Cu2CdGeTeS3 [Cm, No. 8]; r²SCAN+rVV10; mass per unit volume 5.18 g/cc; formation energy with respect to competing phases 40 meV/atom; cohesive energy 3.57 eV per atom
MgScAlO4 [C2/m, No. 12]; r²SCAN+rVV10; mass per unit volume 3.57 g/cc; formation energy with respect to competing phases 37 meV/atom; cohesive energy 6.47 eV per atom
HoMoB4 [Pbam, No. 55]; r²SCAN+rVV10; mass per unit volume 8.08 g/cc; formation energy with respect to competing phases -44 meV/atom
AlHf4N3 [P63/mmc, No. 194]; revTPSS; mass per unit volume 12.00 g/cc; DOS at EF 0.24 per eV per atom